Simulation summary

r²SCAN predicts that a neutral missing La atom in La3IrSn (Pnma) has a change of the net moment by a vacancy of 0.00 μB. r2SCANh predicts that a neutral missing O atom in Bi2Si3O9 (P63/m) has a change of the net moment by a vacancy of 0.00 μB. r²SCAN gives a neutral missing O atom in Sr2CrMoO6 (I4/m) a change of the net moment by a vacancy of 0.00 μB. r²SCAN predicts that a neutral missing Ta atom in TaFeSi2 (Immm) has a change of the net moment by a vacancy of 0.10 μB. r2SCAN+rVV10 predicts that a neutral missing Cd atom in Ag2CdSnTe4 (I-42m) has a change of the net moment by a vacancy of 0.00 μB. r²SCAN predicts that a neutral S vacancy in Y5AsS4 (Immm) has a change of the net moment by a vacancy of 0.00 μB. r²SCAN predicts that a neutral missing Ta atom in Ta5Ge3 (I4/mcm) has a change of the net moment by a vacancy of 0.00 μB. r2SCAN+rVV10 gives a neutral missing Te atom in AgIn3As2Te2 (P-4m2) a change of the net moment by a vacancy of 0.00 μB. r2SCAN+rVV10 gives a neutral missing Hg atom in MgHg2Se3 (Imm2) a change of the net moment by a vacancy of 0.00 μB. r²SCAN gives a neutral missing Al atom in Sr12Al14O33 (P1) a change of the net moment by a vacancy of 1 μB. r²SCAN predicts that a neutral missing N atom in Hf4MoC3N2 (R-3m) has a change of the net moment by a vacancy of 0.00 μB. r²SCAN predicts that a neutral missing O atom in ScInIrO6 (P321) has a change of the net moment by a vacancy of 0.20 μB. r²SCAN predicts that a neutral N vacancy in Hf4MnN2 (Cmcm) has a change of the net moment by a vacancy of 0.82 μB. r²SCAN predicts that a neutral missing N atom in La3CuN3 (P4/mmm) has a change of the net moment by a vacancy of 0.00 μB. r²SCAN gives a neutral O vacancy in ZrSn2O6 (P-31m) a change of the net moment by a vacancy of 0.00 μB. r²SCAN predicts that a neutral missing N atom in Ga2Zr5N3 (R-3m) has a change of the net moment by a vacancy of 0.00 μB. r2SCAN+U predicts that a neutral missing O atom in K4Fe2O5 (P21/c) has a change of the net moment by a vacancy of 0.00 μB. r²SCAN gives a neutral Fe vacancy in Fe3Pd8 (C2/m) a change of the net moment by a vacancy of -3 μB. r2SCAN+U predicts that a neutral missing O atom in åkermanite-type Sr2CoSi2O7 has a change of the net moment by a vacancy of 0.00 μB. r²SCAN gives a neutral missing O atom in SrZn(CO3)2 (R-3) a change of the net moment by a vacancy of 0.00 μB. HSE06 gives a neutral Se vacancy in MgCd4Se5 (I-4) a change of the net moment by a vacancy of 0.00 μB. r2SCAN+rVV10 predicts that a neutral missing Sb atom in ordered BiSbTe1.5Se1.5 (R3m) has a change of the net moment by a vacancy of 0.00 μB. r2SCAN+rVV10 gives a neutral missing Ga atom in ordered CuGaSe1.5S0.5 (C2) a change of the net moment by a vacancy of 1 μB. r²SCAN gives a neutral Sb vacancy in Pd4InSb (Pnma) a change of the net moment by a vacancy of 0.00 μB. r²SCAN gives a neutral missing Sb atom in PtSbTe (P213) a change of the net moment by a vacancy of 0.00 μB. PBEsol predicts that a neutral missing O atom in Ba5Nb5O17 (Immm) has a change of the net moment by a vacancy of 0.00 μB. r²SCAN predicts that a neutral missing Si atom in Si2BP (I-42d) has a change of the net moment by a vacancy of 0.00 μB. r²SCAN gives a neutral In vacancy in AgInSnSe4 (I-4) a change of the net moment by a vacancy of 1 μB. r2SCAN+rVV10 gives a neutral missing Se atom in spinel Lu2CdSe4 a change of the net moment by a vacancy of 0.00 μB. r²SCAN gives a neutral missing N atom in ScHf5N5 (C2/m) a change of the net moment by a vacancy of 0.00 μB. r²SCAN predicts that a neutral La vacancy in La2GeH2 (I4/mmm) has a change of the net moment by a vacancy of 0.00 μB. r2SCAN+rVV10 gives a neutral missing S atom in AgHg2AlS4 (I-42m) a change of the net moment by a vacancy of 0.00 μB.